Simulation summary

r2SCAN shifted to the HSE06 gap run on Ba3Sr3Mo2N8 (barium strontium molybdenum nitride) [No. 19] finished: refractive index at 589 nm (along a) = 2.43, refractive index at 589 nm (along b) = 2.48, refractive index at 589 nm (along c) = 2.47
r2SCAN shifted to the HSE06 gap run on CsNaU2O7 (cesium sodium uranium oxide) [No. 123] finished: refractive index at long wavelengths = 1.98, electronic permittivity = 3.91, refractive index at 589 nm = 2.04, birefringence at long wavelengths = 0.001, birefringence at 589 nm = 0.015, Abbe number = 22